{"compound": "Sc3Pt2In", "space_group": "P4/mmm", "method": "DFT (PBEsol)", "formation enthalpy [eV per atom]": -0.97}
{"compound": "intermetallic PdAg4Sn", "space_group": "#12", "method": "BEEF-vdW", "formation enthalpy [eV per atom]": -0.08}
{"compound": "vanadium phosphide V3P", "space_group": "#223", "method": "MS1", "formation enthalpy [eV per atom]": -0.64}
{"compound": "HgGeF6", "space_group": "#148", "method": "DFT (LDA)", "formation enthalpy [eV per atom]": -2.27}
{"compound": "lithium magnesium platinum antimonide LiMgPtSb", "space_group": "#216", "method": "PET-OMAD-S (machine-learned potential)", "formation enthalpy [eV per atom]": -0.61}
{"compound": "Y4NiCu3", "space_group": "P4/mmm", "method": "DFT (r2SCAN)", "formation enthalpy [eV per atom]": -0.26}
{"compound": "Li2SrSiO4", "space_group": "#121", "method": "MS2", "formation enthalpy [eV per atom]": -2.80}
{"compound": "zinc zirconium oxide Zn2ZrO4", "space_group": "#74", "method": "DFT (LDA)", "formation enthalpy [eV per atom]": -2.53}
{"compound": "barium aluminum germanide Ba2Al7Ge", "space_group": "#115", "method": "OFR2", "formation enthalpy [eV per atom]": -0.31}
{"compound": "yttrium gallium aluminum nitride YGa4AlN6", "space_group": "#156", "method": "DFT (PBEsol)", "formation enthalpy [eV per atom]": -0.78}
{"compound": "potassium cadmium tin sulfide K2CdSnS4", "space_group": "#5", "method": "r²SCAN+D3(BJ)-ATM", "formation enthalpy [eV per atom]": -1.09}
{"compound": "LuAl3O6", "space_group": "R3", "method": "mBEEF", "formation enthalpy [eV per atom]": -3.37}